Calculated properties

monoclinic CuF2 in P21/c (-1.5% uniaxial strain along [001]) was studied in DFT (PBE) (remark: not the ground state; doubtful), where its mean transverse strain equals 0.625 %. Within DFT (PBE), LuAuSn in F-43m, #216 is found to have a density of states within about 0.2 eV of the Fermi level of 0.078 states/eV per atom.